| Formula | Case | Theory | Largest Cl-Ti-H angle [degrees] |
|---|---|---|---|
| gaseous TiHCl3⁻ | doublet, anion of: trichlorohydridotitanium | ωB97X-D3(BJ) | 108 |